First-principles data

| Crystal | Symmetry | System | Theory | Remark | Result | measured |
|---|---|---|---|---|---|---|
| Sr2CdAs2 | Cmc21 | Sn_As center (6-fold site), 1 in every 12 substituted | PBEsol | doubtful: the moment doesn't fit the electron count, so bands are partly filled on this k-mesh | net spin magnetic moment per cell 0.667 μ_B; maximum atom-resolved spin moment 0.143 μ_B | - |
| BaCuO2 | P4/mmm | - | r2SCAN | - | bulk elastic modulus 112 GPa | BaCuO2 (Im-3m): bulk modulus 114 GPa |
| Sr3TiRuO7 | I4mm | - | EV93 | doubtful | spin polarization near the Fermi level -1.20 % | - |
| SrPt2ZnIn | I-4m2 | Cu substituting for Zn, 1 in 5 | HSE06 | - | density of electronic states g(E) within roughly 0.4 eV on either side of the Fermi level 0.349 states/eV per atom | - |
| (100) Au2PdSn surface | I-4m2 | 8.2-Å-thick slab | HSE06 | - | vacuum work function 4.7 eV | - |
| (110) Pb3Sn2SeTe4 surface | I4/mmm | 9.5-Å-thick slab | HISS | - | electron affinity 3.7 eV | - |
| RbBe4As3 | P4/mmm | - | HSE06 | - | calculated largest eigenvalue gap in the neighborhood of the Fermi level 1.090 eV; calculated energy separation between the highest filled and lowest empty states 1.090 eV | - |
| Ga2AlAsTe3 | Cm | - | HSE06 | - | calculated minimum direct energy gap 0.813 eV | - |
| Pt3Al | P4/mbm | Lu substituting for Pt (site 2 of 3), 1 in 24 | r2SCAN | - | lattice parameter a 5.484 Å; c-axis lattice parameter 7.995 Å; average distance from the dopant site to its 13 nearest neighbors 2.883 Å; ΔV_atom/V_atom 1.935 % | - |
| wolframite-type InVO4 | P2/c | Zr substituting for In, 1 in 4 | SOGGA11 | - | net spin magnetic moment per cell 1 μ_B; maximum atom-resolved spin moment 0.562 μ_B | - |
| Sc2S3 | Fddd | - | HISS | - | calculated energy gap 2.5 eV | band gap 2.8 eV |
| PtIn2 | Fm-3m | Ru_Pt center, 1 in every 8 substituted | LDA | doubtful: it includes the strain energy of another functional's geometry | substitutional energy 1.9 eV | - |